Crystal, Space group, System, Method, Result
Y2LiSb4, "P-4m2, #115", in the Y2ZnSb4 lattice, DFT (r2SCAN), average distance from each atom to its closest neighbor 2.896 Å; mean distance d_avg of the 4 nearest atoms from the Li site 2.620 Å
Ca4PCl5, "C2/m, #12", "ε = +2% along [100], all other strain components zero", DFT (r2SCAN), average distance from each atom to its closest neighbor 2.795 Å; shortest Ca–neighbor distance in the first coordination shell 2.731 Å; longest Ca–neighbour distance in the first coordination sphere 2.929 Å
KTlS5, "Cm, #8", in the RbTlS5 lattice, DFT (r2SCAN), average distance from each atom to its closest neighbor 2.366 Å; mean distance d_avg of the 10 nearest atoms from the K site 3.536 Å
ordered Zr0.25Ti0.25Hf0.5O2, "Immm, #71", in the ZrTiGe2O8 lattice, DFT (r2SCAN), average distance from each atom to its closest neighbor 1.930 Å; mean distance d_avg of the 6 nearest atoms from the Hf site 1.991 Å
Au2ZnSiO4, "I-4, #82", in the Ag2ZnSiO4 lattice, DFT (r2SCAN), average distance from each atom to its closest neighbor 1.861 Å; mean distance d_avg of the 4 nearest atoms from the Au site 2.401 Å
ordered Mg0.125Cd0.25Zn0.625S, "P3m1, #156", in the MgCd2Zn5Se8 lattice, DFT (r2SCAN), average distance from each atom to its closest neighbor 2.479 Å; mean distance d_avg of the 4 nearest atoms from the S site 2.522 Å
ordered Cd0.75Hg0.25S0.5Se0.5, "R3m, #160", +2.25% shear deformation between [0001] and [11-20], hybrid DFT (HSE06), average distance from each atom to its closest neighbor 2.581 Å; shortest Cd–neighbor distance in the first coordination shell 2.550 Å; longest Cd–neighbour distance in the first coordination sphere 2.665 Å
ordered Hg0.2Cd0.8S0.2Te0.8, "R3m, #160", "(0001) biaxial strain, ε∥ = +1.6%, ε⊥ = 0", DFT (r2SCAN), average distance from each atom to its closest neighbor 2.777 Å; shortest Hg–neighbor distance in the first coordination shell 2.846 Å; longest Hg–neighbour distance in the first coordination sphere 2.855 Å
ordered Cd0.25Hg0.25Zn0.5Se, "P3m1, #156", in the CdHgZn2S4 lattice, DFT (r2SCAN), average distance from each atom to its closest neighbor 2.412 Å; mean distance d_avg of the 4 nearest atoms from the Se site 2.451 Å
sphalerite ZnTe, -, +0.75% shear deformation between [110] and [001], DFT (r2SCAN), average distance from each atom to its closest neighbor 2.644 Å; shortest Te–neighbor distance in the first coordination shell 2.644 Å; longest Te–neighbour distance in the first coordination sphere 2.650 Å
CsNaSe, "P4/nmm, #129", in the RbNaSe lattice, DFT (r2SCAN), average distance from each atom to its closest neighbor 3.106 Å; mean distance d_avg of the 9 nearest atoms from the Cs site 3.654 Å
ordered Mg0.75Cd0.25Se, "Cmmm, #65", in the Mg3ZnSe4 lattice, hybrid DFT (HSE06), average distance from each atom to its closest neighbor 2.690 Å; mean distance d_avg of the 6 nearest atoms from the Cd site 2.759 Å
Hf6N2O, "P-31m, #162", in the Ti6N2O lattice, DFT (r2SCAN), average distance from each atom to its closest neighbor 2.125 Å; mean distance d_avg of the 3 nearest atoms from the Hf site 2.128 Å
Ti2BN, "Cmcm, #63", +2.25% shear deformation between [100] and [010], DFT (r2SCAN), average distance from each atom to its closest neighbor 1.954 Å; shortest Ti–neighbor distance in the first coordination shell 2.002 Å; longest Ti–neighbour distance in the first coordination sphere 2.175 Å
NbRhPtPd, I-4m2, on the lattice of NbRhPtCu, DFT (r2SCAN), average distance from each atom to its closest neighbor 2.714 Å; mean distance d_avg of the 12 nearest atoms from the Pd site 2.737 Å
Al3AsSb2, "I-4m2, #119", "(001) biaxial strain, ε∥ = -3.6%, ε⊥ = 0", DFT (r2SCAN), average distance from each atom to its closest neighbor 2.521 Å; shortest Sb–neighbor distance in the first coordination shell 2.589 Å; longest Sb–neighbour distance in the first coordination sphere 2.591 Å
V5WC3, "P3m1, #156", in the Nb5WC3 lattice, DFT (r2SCAN), average distance from each atom to its closest neighbor 2.088 Å; mean distance d_avg of the 3 nearest atoms from the V site 2.081 Å
Ag2HgCl2Br2, "C2, #5", +3.38% shear deformation between [001] and [010], DFT (r2SCAN), average distance from each atom to its closest neighbor 2.574 Å; shortest Br–neighbor distance in the first coordination shell 2.608 Å; longest Br–neighbour distance in the first coordination sphere 2.754 Å
wurtzite-stannite Cu2CdSiSe4, -, +4.5% shear deformation between [100] and [001], hybrid DFT (HSE06), average distance from each atom to its closest neighbor 2.370 Å; shortest Cu–neighbor distance in the first coordination shell 2.422 Å; longest Cu–neighbour distance in the first coordination sphere 2.477 Å
InSb2S, P-1, on the lattice of InSb2Se, DFT (PBEsol), average distance from each atom to its closest neighbor 2.698 Å; mean distance d_avg of the 3 nearest atoms from the S site 2.568 Å
Zr3SnH, "Pm-3m, #221", in the Ti3SnH lattice, DFT (r2SCAN), average distance from each atom to its closest neighbor 2.253 Å; mean distance d_avg of the 2 nearest atoms from the Zr site 2.081 Å
Sn2HfO4, "P42/mbc, #135", in the Sn2TiO4 lattice, DFT (r2SCAN), average distance from each atom to its closest neighbor 2.068 Å; mean distance d_avg of the 6 nearest atoms from the Hf site 2.057 Å
CsGeO6I, "P312, #149", in the RbGeO6I lattice, DFT (r2SCAN), average distance from each atom to its closest neighbor 2.000 Å; mean distance d_avg of the 6 nearest atoms from the Cs site 2.895 Å
AgHg2BS4, "I-4, #82", in the AgHg2BSe4 lattice, DFT (r2SCAN), average distance from each atom to its closest neighbor 2.266 Å; mean first-shell distance at the S site 1.998 Å